DFT results

Q: What does r2SCAN give for sodium yttrium sulfide (R-3m, No. 166)?
A: The Bader volume averaged over Na sites is 9.3 Å^3, the Bader volume averaged over Y sites is 14.3 Å^3 and the Bader volume averaged over S sites is 33.5 Å^3.

Task: estimate the r2SCAN result for Sc2NiZn16 (R3m).
Answer: formation energy -0.21 eV/atom

Task: estimate the r2SCAN+rVV10 result for CrGeSe3 (R-3, No. 148).
Answer: average QTAIM charge of Cr 1.25 e, average QTAIM charge of Ge 0.74 e and average QTAIM charge of Se -0.66 e

Task: estimate the r2SCAN result for Mg2NiRhSb2 (Ibam).
Answer: g(EF) 0.55 per eV per atom

Q: What does r2SCAN give for SrAgGa2Al intermetallic (I-4m2, No. 119)?
A: The elastic stiffness constant C11 is 119 GPa, the elastic stiffness constant C12 is 19.9 GPa, the elastic stiffness constant C13 is 45.6 GPa, the elastic stiffness constant C33 is 117 GPa, the elastic stiffness constant C44 is 42.6 GPa and the elastic stiffness constant C66 is 30.6 GPa.

Task: estimate the r2SCAN result for WRh2Pt4 (C2/m).
Answer: average interband ε₂ between 800 and 2500 nm 84

Task: estimate the r2SCAN+rVV10 result for C17H15CuNO4 (P-1, No. 2).
Answer: E above hull 166 meV/atom, cohesive energy 5.15 eV/atom and ρ_calc 1.66 g/cc

Q: What does r2SCAN give for Sc2Pt6Al15 (Cmcm)?
A: The cell volume per atom is 16.6 Å³/atom.